Computed values

When a Si atom (in SiH3; bonded to 3 H, and to O of the surface) of the adsorbed product of the step O-H* + SiH3(NiPr2) → O-SiH3* + HNiPr2 on (110) surface of GaAs with one OH group bound to each outermost gallium atom and one hydrogen atom to each outermost arsenic atom (adsorption density 0.74 nm⁻²) is calculated with r²SCAN+rVV10 (remark: the surface is metastable, as it has a lower form; the product may have lower forms), the d<sub>min</sub>(Si–H) is 1.48 Å, the longest Si-H bond distance is 1.50 Å, the length of the Si-O bond to the substrate is 1.62 Å and the vertical position with respect to the top non-H surface atom prior to adsorption is 1.5 Å.
We ran r²SCAN+rVV10 on a Si atom (in C4H12NSi; bonded to 2 H and N, and to O of the surface) of the adsorbed product of the step O-H* + SiH2(NEt2)2 → O-SiH2(NEt2)* + HNEt2 on Si(100)-(2×1) with one OH and one H coadsorbed on each dimer in a non-alternating arrangement along the row (adsorption density 0.85 nm⁻²) (remark: the surface is metastable, as it has a lower form; the product may have lower forms) and found that its d<sub>min</sub>(Si–H) is 1.48 Å, its longest Si-H bond distance is 1.49 Å, its internuclear distance of the silicon-nitrogen bond is 1.75 Å, its length of the Si-O bond to the substrate is 1.63 Å and its vertical position with respect to the top non-H surface atom prior to adsorption is 0.9 Å.